First-principles data

r²SCAN gives tetragonal Pt6MnTi [P4/mmm] a titanium electric field gradient (V_zz) of -0.31 ×10²¹ V/m², a titanium electric field gradient (EFG) asymmetry parameter of 0.00, a magnitude of the Ti quadrupole coupling constant of 1.88 MHz, a highest zero-field quadrupole resonance frequency of the Ti nuclei of 0.402 MHz, a manganese electric field gradient (V_zz) of 0.71 ×10²¹ V/m² and a manganese electric field gradient (EFG) asymmetry parameter of 0.00. r²SCAN gives La2MgIr3Ge4 [P-4m2] an imaginary dielectric function ε_2 (interband only) at 3 eV of 9.4 and an imaginary dielectric function ε_2 (interband only) at 5 eV of 9.0.